Computed values

| crystal | symmetry | theory | remark | result |
|---|---|---|---|---|
| Na16Pt7TiH16F64 | C2/m | hybrid DFT (HSE06) | - | bandgap calculated with spin–orbit coupling (SOC) 4.59 eV |
| Y17InIr6O36 | P1 | r²SCANh | - | bandgap calculated with spin–orbit coupling (SOC) 3.06 eV; D_calc 6.83 g/cc; E_hull (compound itself excluded from the hull) 60 meV atom⁻¹ |
| triclinic Pm16MoSe7O48 | P-1 | hybrid DFT (HSE06) | 4f levels left out | bandgap calculated with spin–orbit coupling (SOC) 3.97 eV |
| triclinic Be8PbSn7As12P4 | P1 | r²SCANh | - | bandgap calculated with spin–orbit coupling (SOC) 0.92 eV; D_calc 5.12 g/cc; E_hull (compound itself excluded from the hull) 24 meV atom⁻¹ |
| Ca11Cd(O2)6F12 | P1 | hybrid DFT (HSE06) | - | bandgap calculated with spin–orbit coupling (SOC) 5.03 eV |
| monoclinic ordered Ag2Hg0.125Cd0.875SiS4 | Cm | HSEsol | - | bandgap calculated with spin–orbit coupling (SOC) 2.09 eV; D_calc 4.76 g/cc; E_hull (compound itself excluded from the hull) 0 meV atom⁻¹ |
| rhombohedral Ba12Sr4Ti15SnO48 | R3m | r²SCANh | - | bandgap calculated with spin–orbit coupling (SOC) 3.64 eV; D_calc 5.89 g/cc; E_hull (compound itself excluded from the hull) 6 meV atom⁻¹ |
| triclinic Cs4Sc4NbP7S28 | P1 | HSEsol | - | bandgap calculated with spin–orbit coupling (SOC) 2.80 eV; D_calc 2.74 g/cc; E_hull (compound itself excluded from the hull) 19 meV atom⁻¹ |